Simulation summary

We ran r2SCAN on tetragonal Gd₂CuO₄ [I4/mmm, No. 139] and found that its total magnetic moment per atom is 0.00 Bohr magnetons per atom.
We ran r2SCAN, intrinsic part, bands filled at 300 K on Ca5Ga3 [I4/mcm] (remark: without its moments) and found that its r2SCAN SHC is 50 ħ/e S/cm.